Relaxed structures from a DFT study of interstitial O at the Si core of the basal 30° Shockley partial in SiC (P63mc)

They can include metastable forms and reference structures, such as a clean host or a free molecule. Learned potentials proposed many of the starting structures, and made any amorphous part.

The defect in the perfect supercell (C448OSi448), relaxed in r2SCAN:
897
Lattice="18.6574 -20.1532 -1.5388 18.6574 20.1532 1.5388 0 0 12.3107" pbc="T T T"
Si 17.777 -17.642 0.01
C 17.772 -15.743 0.007
Si 15.995 -15.12 0.004
Si 21.328 -15.112 0.008
C 15.993 -13.229 0.003
C 21.325 -13.224 0.004
Si 14.217 -12.598 0.002
Si 19.547 -12.596 0.005
Si 24.878 -12.593 0.003
C 14.216 -10.703 0.002
C 19.546 -10.701 0.003
C 24.876 -10.699 0
Si 10.662 -10.079 0.001
Si 15.992 -10.079 0.002
Si 21.323 -10.077 0.002
Si 26.653 -10.077 -0.002
C 10.662 -8.19 0.002
C 15.992 -8.19 0.002
C 21.322 -8.188 0
C 26.651 -8.189 -0.005
Si 7.107 -7.556 0.003
Si 12.439 -7.559 0.002
Si 17.769 -7.559 0.001
Si 23.098 -7.558 -0.002
Si 28.428 -7.559 -0.008
C 7.105 -5.66 0.006
C 12.44 -5.664 0.003
C 17.769 -5.664 0
C 23.098 -5.663 -0.004
C 28.427 -5.664 -0.01
Si 5.326 -5.034 0.006
Si 10.663 -5.04 0.004
Si 15.993 -5.04 0.002
Si 21.322 -5.04 -0.002
Si 26.65 -5.04 -0.007
Si 31.978 -5.042 -0.017
C 10.665 -3.151 0.005
C 15.994 -3.152 0.002
C 21.322 -3.151 -0.002
C 26.649 -3.151 -0.007
C 31.974 -3.153 -0.018
C 5.32 -3.144 0.013
Si 3.535 -2.502 0.027
Si 8.889 -2.519 0.007
Si 14.218 -2.521 0.003
Si 19.546 -2.52 0
Si 24.873 -2.52 -0.004
Si 30.199 -2.521 -0.01
C 35.535 -0.666 -0.013
C 3.549 -0.609 0.031
C 8.89 -0.624 0.009
C 14.218 -0.626 0.003
C 19.546 -0.625 0
C 24.875 -0.625 -0.003
C 30.205 -0.627 -0.006
Si 5.334 0.004 0.016
Si 10.666 -0.001 0.006
Si 15.994 -0.002 0.001
Si 16.747 17.592 1.415
C 15.106 -15.742 1.542
Si 18.658 -15.113 1.548
C 13.327 -13.229 1.54
C 18.658 -13.225 1.544
C 23.991 -13.221 1.544
Si 16.881 -12.596 1.542
Si 22.213 -12.593 1.543
C 11.55 -10.702 1.54
C 16.88 -10.701 1.541
C 22.211 -10.699 1.541
Si 13.327 -10.079 1.541
Si 18.657 -10.078 1.541
Si 23.988 -10.076 1.54
C 7.997 -8.189 1.54
C 13.327 -8.19 1.541
C 18.657 -8.189 1.54
C 23.987 -8.188 1.537
C 29.316 -8.19 1.531
Si 9.774 -7.558 1.541
Si 15.104 -7.559 1.541
Si 20.434 -7.558 1.539
Si 25.763 -7.558 1.534
C 9.775 -5.664 1.543
C 15.105 -5.664 1.541
C 20.434 -5.663 1.537
C 25.762 -5.663 1.532
C 31.092 -5.665 1.524
Si 7.999 -5.039 1.544
Si 13.329 -5.04 1.542
Si 18.657 -5.04 1.539
Si 23.986 -5.039 1.534
Si 29.315 -5.041 1.528
C 8.002 -3.15 1.546
C 13.329 -3.152 1.542
C 18.658 -3.151 1.539
C 23.985 -3.151 1.534
C 29.313 -3.152 1.528
Si 6.228 -2.516 1.55
Si 11.554 -2.52 1.544
Si 16.882 -2.52 1.54
Si 22.21 -2.52 1.536
Si 27.537 -2.52 1.532
Si 32.872 -2.522 1.522
C 11.554 -0.625 1.544
C 16.882 -0.626 1.54
C 22.211 -0.625 1.537
C 27.54 -0.625 1.534
C 32.876 -0.629 1.532
Si 8.004 0.001 1.548
Si 13.33 -0.002 1.542
Si 18.658 -0.002 1.538
Si 23.987 -0.001 1.535
Si 29.318 -0.002 1.533
Si 34.661 -0.014 1.529
C 8.003 1.89 1.547
C 13.33 1.887 1.541
C 18.659 1.887 1.538
C 23.988 1.888 1.536
C 29.319 1.887 1.536
C 34.656 1.878 1.539
Si 9.779 2.52 1.543
Si 15.106 2.518 1.539
Si 20.435 2.518 1.537
Si 25.765 2.519 1.536
Si 31.097 2.517 1.537
C 4.455 4.432 1.547
C 9.777 4.414 1.541
C 15.105 4.412 1.537
C 20.435 4.413 1.536
C 25.765 4.414 1.537
C 31.096 4.412 1.54
Si 8 5.04 1.542
Si 13.329 5.035 1.538
Si 18.659 5.036 1.536
Si 23.989 5.037 1.537
Si 29.32 5.036 1.538
C 7.998 6.928 1.54
C 13.327 6.924 1.536
C 18.658 6.925 1.535
C 23.988 6.926 1.537
C 29.319 6.925 1.539
Si 11.55 7.556 1.537
Si 16.881 7.554 1.534
Si 22.212 7.557 1.536
Si 27.543 7.556 1.538
C 16.879 9.449 1.531
C 11.548 9.45 1.534
C 22.211 9.452 1.536
C 27.542 9.451 1.539
Si 13.325 10.072 1.532
Si 18.656 10.074 1.531
Si 23.988 10.076 1.538
C 13.323 11.961 1.528
C 18.653 11.967 1.525
C 23.987 11.966 1.54
Si 15.1 12.59 1.524
Si 20.434 12.595 1.538
C 15.099 14.485 1.518
C 20.429 14.498 1.547
Si 18.625 15.037 1.483
Si 18.673 -20.084 1.614
C 18.655 -18.217 1.577
Si 20.443 -17.613 1.558
C 20.439 -15.725 1.551
C 6.227 -0.621 1.554
Si 2.728 0.07 1.597
C 2.7 1.936 1.561
Si 4.465 2.545 1.552
Si 18.694 20.056 1.601
C 0.988 -0.479 1.707
O 18.993 17.784 2.048
C 16.004 16.998 3.046
Si 17.764 -17.609 3.101
C 17.766 -15.723 3.093
Si 15.99 -15.111 3.084
Si 21.327 -15.108 3.088
C 15.99 -13.224 3.081
C 21.325 -13.222 3.084
Si 14.214 -12.595 3.08
Si 19.546 -12.594 3.083
Si 24.878 -12.593 3.082
C 14.215 -10.701 3.08
C 19.546 -10.7 3.081
C 24.876 -10.699 3.079
Si 10.662 -10.079 3.079
Si 15.992 -10.078 3.08
Si 21.323 -10.077 3.08
Si 26.653 -10.077 3.076
C 10.662 -8.19 3.08
C 15.992 -8.189 3.08
C 21.322 -8.188 3.078
C 26.651 -8.189 3.073
Si 7.111 -7.559 3.081
Si 12.439 -7.559 3.08
Si 17.769 -7.558 3.079
Si 23.098 -7.557 3.076
Si 28.427 -7.559 3.07
C 7.115 -5.665 3.084
C 12.44 -5.664 3.081
C 17.769 -5.664 3.078
C 23.098 -5.663 3.074
C 28.426 -5.664 3.066
Si 5.342 -5.041 3.087
Si 10.664 -5.04 3.082
Si 15.993 -5.04 3.079
Si 21.321 -5.039 3.076
Si 26.65 -5.04 3.07
Si 31.981 -5.042 3.061
C 5.377 -3.152 3.107
C 10.667 -3.151 3.083
C 15.994 -3.152 3.079
C 21.321 -3.151 3.075
C 26.649 -3.151 3.07
C 31.983 -3.153 3.059
Si 3.631 -2.51 3.135
Si 8.892 -2.519 3.086
Si 14.217 -2.521 3.081
Si 19.545 -2.52 3.077
Si 24.873 -2.52 3.073
Si 30.204 -2.521 3.065
C 3.599 -0.612 3.121
C 8.892 -0.624 3.087
C 14.218 -0.626 3.081
C 19.546 -0.625 3.077
C 24.875 -0.625 3.074
C 30.207 -0.626 3.07
C 35.562 -0.611 3.076
Si 5.362 0.011 3.104
Si 10.668 -0.001 3.084
Si 15.994 -0.002 3.079
Si 21.323 -0.001 3.076
Si 26.652 -0.001 3.073
Si 31.986 -0.003 3.07
C 5.347 1.899 3.092
C 10.666 1.888 3.083
C 15.994 1.887 3.078
C 21.323 1.888 3.075
C 26.653 1.888 3.074
C 31.986 1.886 3.075
Si 7.12 2.525 3.088
Si 12.443 2.518 3.08
Si 17.771 2.518 3.076
Si 23.1 2.519 3.075
Si 28.43 2.518 3.074
Si 33.765 2.515 3.078
C 7.115 4.419 3.084
C 12.441 4.413 3.078
C 17.77 4.412 3.075
C 23.1 4.414 3.075
C 28.431 4.413 3.077
Si 5.338 5.046 3.086
Si 10.665 5.037 3.079
Si 15.993 5.036 3.076
Si 21.324 5.037 3.075
Si 26.654 5.037 3.076
Si 31.986 5.035 3.079
C 10.662 6.926 3.077
C 15.993 6.924 3.074
C 21.323 6.926 3.075
C 26.654 6.926 3.077
Si 8.886 7.558 3.079
Si 14.216 7.555 3.074
Si 19.546 7.556 3.073
Si 24.877 7.557 3.076
Si 30.208 7.556 3.078
C 14.215 9.45 3.071
C 8.884 9.452 3.076
C 19.546 9.452 3.07
C 24.877 9.452 3.077
Si 10.66 10.075 3.073
Si 15.992 10.073 3.069
Si 21.323 10.075 3.074
Si 26.654 10.075 3.078
C 15.991 11.963 3.065
C 21.323 11.964 3.076
Si 12.435 12.593 3.067
Si 17.768 12.592 3.071
Si 23.1 12.597 3.079
C 17.773 14.493 3.068
C 23.1 14.493 3.085
Si 15.992 15.111 3.058
Si 21.323 15.121 3.097
C 21.396 17.011 3.157
Si 19.763 17.812 3.434
Si 18.659 -20.144 4.644
C 18.657 -18.256 4.634
Si 20.436 -17.629 4.632
C 15.103 -15.739 4.621
C 20.436 -15.735 4.626
Si 18.658 -15.109 4.629
C 13.327 -13.228 4.618
C 18.659 -13.223 4.624
C 23.99 -13.225 4.621
Si 16.88 -12.595 4.621
Si 22.212 -12.594 4.623
C 11.55 -10.702 4.618
C 16.88 -10.701 4.619
C 22.211 -10.7 4.619
Si 13.327 -10.078 4.619
Si 18.657 -10.078 4.62
Si 23.987 -10.076 4.617
C 7.998 -8.19 4.619
C 13.327 -8.19 4.619
C 18.657 -8.189 4.618
C 23.986 -8.188 4.615
C 29.316 -8.191 4.608
Si 9.775 -7.559 4.62
Si 15.104 -7.559 4.619
Si 20.434 -7.558 4.617
Si 25.762 -7.558 4.612
C 9.778 -5.665 4.622
C 15.105 -5.664 4.619
C 20.434 -5.663 4.615
C 25.761 -5.664 4.609
C 31.09 -5.666 4.598
Si 8.003 -5.04 4.624
Si 13.329 -5.041 4.62
Si 18.657 -5.04 4.617
Si 23.985 -5.039 4.612
Si 29.313 -5.041 4.603
C 8.016 -3.152 4.631
C 13.33 -3.152 4.62
C 18.658 -3.151 4.616
C 23.984 -3.151 4.611
C 29.313 -3.152 4.602
Si 6.249 -2.516 4.641
Si 11.554 -2.52 4.623
Si 16.881 -2.52 4.618
Si 22.209 -2.52 4.614
Si 27.537 -2.52 4.607
Si 32.873 -2.521 4.595
C 6.242 -0.621 4.64
C 11.555 -0.625 4.623
C 16.882 -0.626 4.618
C 22.21 -0.625 4.614
C 27.54 -0.625 4.611
C 32.876 -0.625 4.608
Si 2.683 0.009 4.647
Si 8.012 0.002 4.631
Si 13.331 -0.002 4.62
Si 18.658 -0.002 4.616
Si 23.987 -0.001 4.613
Si 29.317 -0.002 4.609
Si 34.654 0.002 4.613
C 2.673 1.897 4.633
C 8.006 1.891 4.626
C 13.33 1.887 4.619
C 18.659 1.887 4.615
C 23.988 1.888 4.614
C 29.319 1.887 4.612
C 34.651 1.891 4.622
Si 4.451 2.526 4.629
Si 9.78 2.521 4.622
Si 15.106 2.518 4.617
Si 20.435 2.518 4.614
Si 25.765 2.519 4.613
Si 31.096 2.517 4.614
C 4.447 4.42 4.624
C 9.778 4.415 4.619
C 15.105 4.412 4.615
C 20.435 4.413 4.614
C 25.765 4.414 4.615
C 31.096 4.412 4.617
Si 8.001 5.04 4.622
Si 13.329 5.036 4.616
Si 18.659 5.036 4.614
Si 23.989 5.037 4.614
Si 29.32 5.037 4.616
C 7.998 6.928 4.619
C 13.328 6.925 4.614
C 18.658 6.925 4.612
C 23.989 6.926 4.615
C 29.319 6.925 4.617
Si 11.551 7.556 4.615
Si 16.881 7.555 4.612
Si 22.212 7.557 4.614
Si 27.543 7.557 4.616
C 16.881 9.45 4.608
C 11.549 9.451 4.612
C 22.212 9.452 4.613
C 27.542 9.452 4.617
Si 13.326 10.074 4.609
Si 18.658 10.073 4.609
Si 23.989 10.076 4.616
C 13.325 11.962 4.605
C 18.659 11.962 4.607
C 23.989 11.966 4.618
Si 15.101 12.593 4.603
Si 20.436 12.594 4.616
C 15.101 14.487 4.596
C 20.44 14.49 4.625
Si 18.672 15.118 4.611
Si 16.906 17.65 4.59
C 0.902 -0.613 4.665
C 18.687 17.008 4.685
Si 28.426 -7.559 6.146
C 28.423 -5.665 6.142
Si 26.648 -5.04 6.146
Si 31.976 -5.042 6.135
C 26.646 -3.151 6.145
C 31.974 -3.153 6.129
Si 24.872 -2.519 6.149
Si 30.199 -2.521 6.139
C 30.204 -0.626 6.147
Si 26.651 -0.001 6.149
Si 31.982 -0.002 6.147
C 14.215 9.449 6.148
C 19.547 9.449 6.148
Si 15.992 10.072 6.147
C 15.991 11.961 6.142
Si 12.435 12.593 6.143
Si 17.767 12.593 6.143
C 17.768 14.488 6.137
Si 15.991 15.114 6.132
C 15.997 17.005 6.121
Si 17.768 -17.633 6.171
C 17.769 -15.738 6.166
Si 15.992 -15.117 6.161
Si 21.324 -15.115 6.165
C 15.992 -13.228 6.159
C 21.324 -13.226 6.162
Si 14.216 -12.597 6.158
Si 19.547 -12.596 6.163
Si 24.877 -12.595 6.159
C 14.215 -10.702 6.158
C 19.546 -10.701 6.159
C 24.876 -10.701 6.156
Si 10.662 -10.079 6.157
Si 15.992 -10.079 6.158
Si 21.323 -10.077 6.158
Si 26.652 -10.078 6.153
C 10.663 -8.19 6.159
C 15.992 -8.19 6.158
C 21.322 -8.188 6.156
C 26.65 -8.19 6.15
Si 7.109 -7.558 6.158
Si 12.44 -7.559 6.158
Si 17.769 -7.558 6.157
Si 23.098 -7.557 6.154
C 7.112 -5.663 6.162
C 12.441 -5.665 6.159
C 17.769 -5.664 6.156
C 23.098 -5.663 6.152
Si 5.336 -5.038 6.164
Si 10.665 -5.04 6.161
Si 15.993 -5.04 6.157
Si 21.322 -5.039 6.154
C 10.67 -3.152 6.164
C 15.994 -3.152 6.157
C 21.322 -3.151 6.153
C 5.345 -3.149 6.171
Si 3.572 -2.515 6.18
Si 8.897 -2.519 6.169
Si 14.218 -2.521 6.159
Si 19.546 -2.52 6.155
C 3.568 -0.621 6.181
C 8.895 -0.624 6.169
C 14.218 -0.626 6.159
C 19.546 -0.625 6.155
C 24.874 -0.625 6.151
C 35.54 -0.625 6.153
Si 5.343 0.003 6.174
Si 10.669 -0.001 6.164
Si 15.994 -0.002 6.157
Si 21.323 -0.001 6.153
C 5.338 1.891 6.168
C 10.667 1.888 6.161
C 15.995 1.886 6.155
C 21.324 1.887 6.153
C 26.653 1.888 6.152
C 31.983 1.887 6.153
Si 7.114 2.521 6.164
Si 12.443 2.518 6.158
Si 17.771 2.518 6.154
Si 23.1 2.519 6.153
Si 28.43 2.519 6.152
Si 33.759 2.519 6.158
C 7.111 4.416 6.16
C 12.441 4.413 6.155
C 17.77 4.412 6.153
C 23.101 4.413 6.153
C 28.431 4.413 6.154
Si 5.334 5.04 6.163
Si 10.665 5.037 6.157
Si 15.994 5.035 6.153
Si 21.324 5.036 6.153
Si 26.654 5.037 6.154
Si 31.984 5.037 6.157
C 10.663 6.926 6.155
C 15.993 6.924 6.151
C 21.324 6.925 6.152
C 26.654 6.926 6.155
Si 8.886 7.558 6.157
Si 14.216 7.555 6.152
Si 19.547 7.555 6.151
Si 24.877 7.557 6.154
Si 30.207 7.556 6.156
C 8.884 9.452 6.154
C 24.877 9.452 6.155
Si 10.66 10.074 6.151
Si 21.324 10.074 6.152
Si 26.655 10.075 6.156
C 21.324 11.964 6.154
Si 23.101 12.596 6.157
C 23.105 14.492 6.162
Si 21.33 15.118 6.165
C 21.342 17.012 6.184
Si 19.557 17.642 6.214
C 18.658 -18.27 7.707
Si 20.435 -17.638 7.709
C 15.105 -15.743 7.699
C 20.436 -15.742 7.704
Si 18.658 -15.121 7.707
C 13.328 -13.229 7.696
C 18.658 -13.23 7.701
C 23.989 -13.227 7.698
Si 16.882 -12.599 7.699
Si 22.212 -12.596 7.7
C 11.551 -10.703 7.696
C 16.881 -10.703 7.697
C 22.211 -10.701 7.697
Si 13.328 -10.079 7.697
Si 18.657 -10.078 7.698
Si 23.988 -10.077 7.695
C 7.997 -8.189 7.697
C 13.328 -8.19 7.697
C 18.657 -8.189 7.696
C 23.986 -8.188 7.692
C 29.314 -8.192 7.685
Si 9.774 -7.559 7.698
Si 15.104 -7.559 7.697
Si 20.434 -7.558 7.694
Si 25.763 -7.558 7.689
C 9.775 -5.664 7.699
C 15.105 -5.664 7.696
C 20.434 -5.663 7.693
C 25.762 -5.663 7.687
C 31.083 -5.668 7.672
Si 7.999 -5.039 7.701
Si 13.329 -5.041 7.698
Si 18.657 -5.04 7.694
Si 23.986 -5.039 7.69
Si 29.309 -5.041 7.678
C 8.002 -3.15 7.706
C 13.331 -3.152 7.699
C 18.658 -3.151 7.694
C 23.985 -3.15 7.689
C 29.302 -3.152 7.674
Si 6.226 -2.518 7.711
Si 11.556 -2.52 7.702
Si 16.882 -2.52 7.696
Si 22.21 -2.52 7.692
Si 27.531 -2.52 7.682
Si 32.853 -2.523 7.668
C 0.891 -0.625 7.708
C 6.227 -0.624 7.712
C 11.556 -0.625 7.702
C 16.882 -0.626 7.695
C 22.21 -0.625 7.692
C 27.538 -0.625 7.687
C 32.867 -0.628 7.685
Si 2.669 0 7.713
Si 8.003 0 7.706
Si 13.331 -0.002 7.699
Si 18.659 -0.002 7.694
Si 23.987 -0.001 7.691
Si 29.315 -0.001 7.686
Si 34.645 -0.003 7.689
C 2.668 1.889 7.708
C 8.001 1.888 7.703
C 13.331 1.887 7.697
C 18.659 1.887 7.693
C 23.988 1.888 7.691
C 29.317 1.888 7.69
C 34.648 1.886 7.697
Si 4.445 2.52 7.706
Si 9.777 2.519 7.699
Si 15.107 2.517 7.694
Si 20.436 2.518 7.692
Si 25.765 2.519 7.691
Si 31.095 2.518 7.692
C 4.444 4.415 7.701
C 9.776 4.413 7.696
C 15.106 4.412 7.692
C 20.436 4.413 7.692
C 25.766 4.413 7.692
C 31.096 4.413 7.695
Si 7.999 5.038 7.699
Si 13.329 5.036 7.693
Si 18.659 5.035 7.691
Si 23.989 5.037 7.692
Si 29.319 5.036 7.694
C 7.997 6.926 7.696
C 13.327 6.924 7.691
C 18.658 6.923 7.689
C 23.989 6.926 7.693
C 29.319 6.925 7.695
Si 11.55 7.556 7.692
Si 16.881 7.553 7.689
Si 22.212 7.556 7.692
Si 27.543 7.556 7.694
C 11.549 9.45 7.69
C 16.881 9.447 7.685
C 22.212 9.451 7.691
C 27.542 9.451 7.695
Si 13.325 10.072 7.687
Si 18.658 10.071 7.685
Si 23.989 10.075 7.694
C 13.323 11.96 7.682
C 18.657 11.959 7.681
C 23.989 11.965 7.696
Si 15.099 12.591 7.677
Si 20.433 12.594 7.691
C 15.095 14.485 7.667
C 20.433 14.49 7.695
Si 18.652 15.107 7.679
C 18.65 16.995 7.686
Si 16.874 17.633 7.669
C 17.773 -15.752 9.246
Si 15.996 -15.123 9.239
Si 21.323 -15.118 9.243
C 15.994 -13.232 9.237
C 21.324 -13.228 9.239
Si 14.217 -12.6 9.235
Si 19.547 -12.597 9.239
Si 24.878 -12.594 9.235
C 14.216 -10.704 9.235
C 19.546 -10.702 9.236
C 24.876 -10.7 9.233
Si 10.662 -10.079 9.235
Si 15.993 -10.079 9.236
Si 21.323 -10.077 9.235
Si 26.653 -10.077 9.231
C 10.662 -8.19 9.236
C 15.992 -8.19 9.235
C 21.322 -8.189 9.233
C 26.651 -8.189 9.228
Si 7.107 -7.557 9.236
Si 12.439 -7.559 9.236
Si 17.769 -7.559 9.235
Si 23.098 -7.558 9.231
Si 28.427 -7.559 9.225
C 7.107 -5.662 9.239
C 12.44 -5.664 9.237
C 17.769 -5.664 9.234
C 23.098 -5.663 9.229
C 28.426 -5.664 9.221
Si 5.329 -5.039 9.24
Si 10.663 -5.04 9.238
Si 15.993 -5.04 9.235
Si 21.322 -5.039 9.231
Si 26.649 -5.039 9.225
Si 31.965 -5.045 9.208
C 5.329 -3.15 9.247
C 10.665 -3.151 9.24
C 15.994 -3.152 9.235
C 21.322 -3.151 9.231
C 26.648 -3.151 9.225
C 31.941 -3.156 9.193
Si 3.551 -2.52 9.249
Si 8.888 -2.519 9.244
Si 14.218 -2.521 9.237
Si 19.546 -2.52 9.232
Si 24.873 -2.52 9.228
Si 30.182 -2.521 9.21
C 8.89 -0.625 9.244
C 14.219 -0.626 9.237
C 19.547 -0.625 9.232
C 24.875 -0.625 9.229
C 30.2 -0.626 9.224
C 35.532 -0.634 9.224
Si 5.333 0 9.248
Si 10.666 -0.001 9.24
Si 15.995 -0.002 9.235
Si 21.323 -0.001 9.231
Si 26.651 -0.001 9.228
Si 31.978 -0.002 9.224
C 5.333 1.888 9.245
C 10.666 1.887 9.238
C 15.995 1.886 9.233
C 21.324 1.887 9.231
C 26.653 1.888 9.23
C 31.983 1.886 9.231
Si 7.111 2.519 9.241
Si 12.442 2.518 9.235
Si 17.771 2.518 9.232
Si 23.1 2.518 9.23
Si 28.43 2.518 9.23
Si 33.763 2.515 9.237
C 7.11 4.414 9.238
C 12.441 4.412 9.233
C 17.771 4.412 9.231
C 23.101 4.413 9.231
C 28.431 4.413 9.232
Si 5.332 5.037 9.24
Si 10.664 5.036 9.234
Si 15.994 5.035 9.231
Si 21.324 5.036 9.231
Si 26.654 5.037 9.232
Si 31.985 5.035 9.235
C 10.662 6.925 9.232
C 15.992 6.923 9.228
C 21.324 6.925 9.23
C 26.654 6.926 9.233
Si 8.885 7.557 9.233
Si 14.215 7.553 9.229
Si 19.547 7.553 9.228
Si 24.877 7.557 9.232
Si 30.208 7.555 9.234
C 14.213 9.447 9.226
C 19.547 9.447 9.224
C 8.883 9.451 9.231
C 24.877 9.452 9.233
Si 10.659 10.074 9.228
Si 15.989 10.068 9.223
Si 21.323 10.074 9.229
Si 26.654 10.075 9.234
C 15.986 11.954 9.217
C 21.322 11.963 9.23
Si 12.431 12.591 9.219
Si 17.762 12.582 9.215
Si 23.099 12.595 9.234
C 17.754 14.471 9.202
C 23.099 14.491 9.238
Si 15.978 15.104 9.204
Si 21.321 15.114 9.236
C 15.968 16.994 9.19
C 21.324 17.003 9.242
Si 19.542 17.633 9.192
Si 17.778 -17.656 9.257
C 3.557 -0.626 9.252
C 18.627 16.977 10.649
Si 32.814 -2.525 10.723
C 15.081 14.473 10.736
Si 18.641 15.096 10.73
Si 16.851 17.623 10.72
C 18.668 -18.31 10.796
Si 20.436 -17.642 10.789
C 15.105 -15.745 10.776
C 20.436 -15.743 10.782
Si 18.66 -15.119 10.781
C 13.328 -13.23 10.774
C 18.659 -13.229 10.777
C 23.991 -13.223 10.774
Si 16.882 -12.599 10.776
Si 22.213 -12.594 10.776
C 11.551 -10.703 10.773
C 16.881 -10.703 10.775
C 22.211 -10.7 10.774
Si 13.328 -10.08 10.774
Si 18.658 -10.078 10.774
Si 23.988 -10.077 10.772
C 7.996 -8.188 10.775
C 13.328 -8.19 10.774
C 18.657 -8.19 10.773
C 23.987 -8.188 10.77
C 29.315 -8.191 10.764
Si 9.773 -7.558 10.775
Si 15.104 -7.559 10.774
Si 20.434 -7.558 10.772
Si 25.763 -7.558 10.767
C 9.773 -5.663 10.777
C 15.105 -5.664 10.774
C 20.434 -5.663 10.771
C 25.762 -5.663 10.765
C 31.089 -5.666 10.755
Si 7.996 -5.038 10.778
Si 13.329 -5.04 10.775
Si 18.657 -5.04 10.772
Si 23.986 -5.039 10.768
Si 29.313 -5.04 10.76
C 13.33 -3.152 10.776
C 18.658 -3.151 10.772
C 23.986 -3.151 10.768
C 29.31 -3.151 10.76
C 7.995 -3.149 10.782
Si 6.217 -2.517 10.786
Si 11.554 -2.52 10.778
Si 16.882 -2.52 10.773
Si 22.21 -2.52 10.77
Si 27.535 -2.52 10.764
C 0.882 -0.662 10.768
C 6.221 -0.623 10.787
C 11.554 -0.625 10.778
C 16.883 -0.626 10.773
C 22.211 -0.625 10.77
C 27.539 -0.625 10.767
C 32.864 -0.63 10.76
Si 2.656 -0.012 10.789
Si 8 0 10.782
Si 13.33 -0.002 10.775
Si 18.659 -0.002 10.771
Si 23.987 -0.001 10.769
Si 29.316 -0.002 10.765
Si 34.651 -0.01 10.767
C 2.664 1.88 10.786
C 8.001 1.888 10.779
C 13.33 1.887 10.774
C 18.659 1.887 10.771
C 23.988 1.888 10.769
C 29.318 1.887 10.769
C 34.651 1.879 10.775
Si 4.442 2.517 10.784
Si 9.777 2.519 10.776
Si 15.106 2.517 10.772
Si 20.436 2.518 10.77
Si 25.765 2.519 10.769
Si 31.096 2.516 10.771
C 4.444 4.413 10.78
C 9.776 4.413 10.774
C 15.105 4.412 10.77
C 20.436 4.413 10.77
C 25.765 4.413 10.77
C 31.096 4.411 10.773
Si 7.999 5.038 10.775
Si 13.328 5.035 10.771
Si 18.659 5.035 10.769
Si 23.989 5.037 10.77
Si 29.32 5.036 10.772
C 7.998 6.927 10.773
C 13.327 6.923 10.769
C 18.658 6.924 10.768
C 23.988 6.926 10.77
C 29.319 6.925 10.773
Si 11.55 7.555 10.77
Si 16.88 7.553 10.767
Si 22.212 7.557 10.769
Si 27.543 7.556 10.772
C 11.547 9.448 10.767
C 16.879 9.446 10.763
C 22.211 9.452 10.769
C 27.542 9.452 10.773
Si 13.322 10.07 10.764
Si 18.657 10.066 10.761
Si 23.988 10.076 10.771
C 13.318 11.957 10.759
C 18.655 11.951 10.754
C 23.987 11.965 10.773
Si 15.092 12.583 10.751
Si 20.43 12.591 10.767
C 20.425 14.487 10.77
Si 18.653 20.148 10.785
Si 19.507 17.594 12.148
C 15.888 16.977 12.211
Si 21.323 -0.001 12.309
Si 26.652 -0.001 12.306
Si 31.984 -0.005 12.303
C 5.338 1.893 12.323
C 10.666 1.887 12.315
C 15.994 1.886 12.311
C 21.324 1.887 12.309
C 26.653 1.888 12.308
C 31.985 1.884 12.309
Si 7.114 2.521 12.317
Si 12.442 2.518 12.313
Si 17.771 2.518 12.31
Si 23.1 2.519 12.308
Si 28.43 2.518 12.308
Si 33.764 2.512 12.313
C 7.112 4.416 12.315
C 12.441 4.412 12.311
C 17.77 4.412 12.308
C 23.1 4.413 12.309
C 28.43 4.413 12.31
Si 5.337 5.044 12.315
Si 10.664 5.037 12.312
Si 15.993 5.035 12.309
Si 21.324 5.037 12.308
Si 26.654 5.037 12.309
Si 31.986 5.034 12.312
C 10.662 6.925 12.31
C 15.992 6.923 12.307
C 21.323 6.926 12.308
C 26.654 6.926 12.31
Si 8.885 7.557 12.311
Si 14.214 7.553 12.307
Si 19.546 7.555 12.307
Si 24.877 7.557 12.309
Si 30.209 7.555 12.312
C 14.211 9.445 12.303
C 19.545 9.45 12.304
C 8.883 9.452 12.309
C 24.877 9.452 12.31
Si 10.66 10.074 12.306
Si 15.986 10.066 12.301
Si 21.322 10.075 12.307
Si 26.654 10.076 12.312
C 15.98 11.95 12.294
C 21.32 11.965 12.308
Si 12.434 12.592 12.299
Si 17.754 12.571 12.282
Si 23.098 12.597 12.312
C 17.736 14.452 12.255
C 23.094 14.492 12.316
Si 15.96 15.094 12.268
Si 21.314 15.114 12.314
C 21.296 17.001 12.326
C 18.434 16.849 13.471
